Computed values

Within r2SCAN-D4//ωB97X-D3(BJ), the gas-phase dissociative ionization e⁻ + CHF2CHF2 → CHF2CF2⁺ + H + 2 e⁻ (parent molecule: 1,1,2,2-tetrafluoroethane) is found to have a thermochemical threshold energy at 0 K of 13.11 eV. Within ωB97M-V//ωB97X-D3(BJ), the gas-phase dissociative electron attachment e⁻ + toluene → C7H7 (SMILES Cc1[c]cccc1) + H⁻ (remark: not checked against measurements) is found to have a thermochemical threshold energy at 0 K of 4.06 eV. Within ωB97M-V//ωB97X-D3(BJ), the gas-phase ion-pair formation e⁻ + GaF3(PMe3) → GaF3⁻ + PMe3⁺ + e⁻ (remark: not checked against measurements) is found to have a thermochemical threshold energy at 0 K of 7.58 eV. the gas-phase dissociative electron attachment e⁻ + AlMe2(hfac) → AlMe2 + hfac⁻ (hfac: hexafluoroacetylacetonato) was studied in PBE0-D3(BJ)//ωB97X-D3(BJ) (remark: not checked against measurements), where its thermochemical threshold energy at 0 K equals 1.85 eV. Within r2SCAN-D4//ωB97X-D3(BJ), the gas-phase dipolar dissociation e⁻ + Ga(NH3) → NH3⁺ + Ga⁻ + e⁻ (remark: not checked against measurements; an atom's spin-orbit lowering may be too small) is found to have a thermochemical threshold energy at 0 K of 9.94 eV. the gas-phase dissociative electron attachment e⁻ + SiF2(OtBu) → SiF(OtBu)⁻ + F was studied in ωB97M-V//ωB97X-D3(BJ) (remark: not checked against measurements), where its thermochemical threshold energy at 0 K equals 4.50 eV. the gas-phase dissociative ionization e⁻ + Te(NMe2) → Te⁺ + NMe2 + 2 e⁻ was studied in r2SCAN-D4//ωB97X-D3(BJ) (remark: not checked against measurements), where its thermochemical threshold energy at 0 K equals 10.81 eV. the gas-phase dissociative electron attachment e⁻ + RhCp(C2H4) → RhCp⁻ + C2H4 was studied in ωB97M-V//ωB97X-D3(BJ) (remark: not checked against measurements), where its thermochemical threshold energy at 0 K equals 1.15 eV. the process e⁻ + BH(OH2) → B(OH2)⁻ + H (DEA, gas phase, product anion as loosely associated fragments) was studied in ωB97M-V//ωB97X-D3(BJ) (remark: not checked against measurements; a structure keeps a stray imaginary mode; the neutral has a lower form), where its thermochemical threshold energy at 0 K equals -2.10 eV. Within ωB97M-V//ωB97X-D3(BJ), the gas-phase ion-pair formation e⁻ + Ge(allyl)2 → Ge(allyl)⁺ + allyl⁻ + e⁻ (remark: not checked against measurements) is found to have a thermochemical threshold energy at 0 K of 8.09 eV. the gas-phase dissociative electron attachment e⁻ + CoMe → Co⁻ + CH3 was studied in ωB97M-V//ωB97X-D3(BJ) (remark: not checked against measurements), where its thermochemical threshold energy at 0 K equals 1.61 eV. Within r2SCAN-D4//ωB97X-D3(BJ), the gas-phase dissociative ionization e⁻ + ZnEt(NEtMe) → Zn(NEtMe)⁺ + C2H5 + 2 e⁻ (remark: not checked against measurements) is found to have a thermochemical threshold energy at 0 K of 9.82 eV. Within PBE0-D3(BJ)//ωB97X-D3(BJ), the gas-phase dissociative electron attachment e⁻ + Mo(CO)(NO) → Mo(CO)⁻ + NO (remark: not checked against measurements; a ground state's spin is unsure) is found to have a thermochemical threshold energy at 0 K of 2.15 eV. the gas-phase ion-pair formation e⁻ + CF3CH=CF2 → CF2=CH⁻ + CF3⁺ + e⁻ (parent molecule: 1,1,3,3,3-pentafluoropropene) was studied in r2SCAN-D4//ωB97X-D3(BJ) (remark: not checked against measurements), where its thermochemical threshold energy at 0 K equals 11.84 eV. Within CCSD(T)//ωB97X-D3(BJ), the gas-phase dissociative electron attachment e⁻ + SiCl3(OMe) → SiCl3 + OCH3⁻ (remark: not checked against measurements) is found to have a thermochemical threshold energy at 0 K of 3.59 eV. Within B2GP-PLYP-D3(BJ)//ωB97X-D3(BJ), the gas-phase ion-pair formation e⁻ + Mo(EtCp) → Mo⁺ + EtCp⁻ + e⁻ (remark: not checked against measurements) is found to have a thermochemical threshold energy at 0 K of 7.65 eV.